Computed values

Task: estimate the DFT (LDA) result for WRu4NiAl2 (R-3m).
Answer: density of states within about 0.2 eV of the Fermi energy 0.707 states/eV per atom

Q: What does hybrid DFT (HSE06) give for Sn2CdHgSe4 (P2/m)?
A: The density of states within about 0.2 eV of the Fermi energy is 0.122 states/eV per atom.